Simulation summary

According to r²SCAN with HSE06 band edges, the Al_Sn defect in cubic Ba₂TiSnO₆ (Fm3̄m) (remark: further charges may be stable) has a (-1/+1) defect level above the top of the valence band of 0.97 eV. At the HSE06 level, the Hᵢ defect in cubic RhSbSe (P2₁3) shows a (-1/0) defect level above the top of the valence band of 1.16 eV and a (-1/0) defect level below the bottom of the conduction band of 0.04 eV.